Computed values

ordered Ga0.6In0.4Bi (I-4m2, #119), +1.6% biaxial strain in the (100) plane by PBEsol -> lowest optical-branch frequency at the BZ center (negative for an imaginary mode) 24.33 cm^-1
Na2SnGeI6 (R3) by PET-MAD-S 1.6 (machine-learned potential) -> lowest optical-branch frequency at the BZ center (negative for an imaginary mode) 26.59 cm^-1
h-BN (P63/mmc) by LDA -> lowest optical-branch frequency at the BZ center (negative for an imaginary mode) 40.50 cm^-1
ordered Ge0.375Sn0.625 (R3m, #160) by PBEsol -> lowest optical-branch frequency at the BZ center (negative for an imaginary mode) 29.41 cm^-1
Y2ZnNi3 (R-3m) by HSE06 -> lowest optical-branch frequency at the BZ center (negative for an imaginary mode) 38.57 cm^-1
Ba4O3 (P-43m) by AM05 -> lowest optical-branch frequency at the BZ center (negative for an imaginary mode) 79.60 cm^-1
Al1 Co2 Sc1 (Fm-3m, #225) by HSE03 (remark: doubtful: the run may have ended in a false, metastable or unconverged electronic or spin state) -> lowest optical-branch frequency at the BZ center (negative for an imaginary mode) 248.6 cm^-1
O5 Sr1 W1 Zn1 (C2/c, #15) by HISS -> lowest optical-branch frequency at the BZ center (negative for an imaginary mode) -155.6 cm^-1
Hf1 P2 Pd2 (P-3m1, #164) by HSE06 -> lowest optical-branch frequency at the BZ center (negative for an imaginary mode) 106.0 cm^-1
Al1 Rh7 (Fm-3m, #225) by PBEsol -> lowest optical-branch frequency at the BZ center (negative for an imaginary mode) 123.5 cm^-1
pyrochlore scandium disilicate (Fd-3m, #227), at 4 GPa by rigid-ion Morse (force field) -> lowest optical-branch frequency at the BZ center (negative for an imaginary mode) -65.73 cm^-1
Ga3 Ge2 O14 Pb3 Sb1 (P321, #150) by HSE06 -> lowest optical-branch frequency at the BZ center (negative for an imaginary mode) -36.84 cm^-1